DFT results

gallium monoarsenide, Sn-C pair (Sn$_{Ga}$–C$_{As}$), q = 0, C3v
functional: RPBE at r2SCAN's lattice
mean distance from C to 3 Ga neighbours (for the defect's C, 64-site cell, one k-point): 2.057 Å